With r2SCAN, we obtain for Rb₃DyF₆ in Fm3̄m, cubic a formation energy from the elements of -3.52 eV per atom.
With r2SCAN, we obtain for LaTiOsO₆ in P4₂/m, tetragonal a formation energy from the elements of -2.60 eV per atom.
Calculations on LuYS₃ in Pnma, orthorhombic with r2SCAN yield a net magnetization of 0.00 μB/atom.
Calculations on NaFeIr₂O₈ in P2/c, monoclinic with r2SCAN+U yield a net magnetization of 0.00 μB/atom.
With r2SCAN, we obtain for Tm₃Mg₅Ir₈ in Pm3̄m, cubic (remark: 4f levels left out) a calculated band gap Eg of 0.00 eV.
With r2SCAN, we obtain for Lu₃Y₁₂Ni₂ in I4/mmm, tetragonal a formation energy from the elements of 0.02 eV per atom.
With HSE06, we obtain for LuY2O4Br in Cmcm a volume of 16.9 Å³ per atom.
With r2SCAN+rVV10, we obtain for ScHSe in P6̄m2, hexagonal a volume of 13.8 Å³ per atom.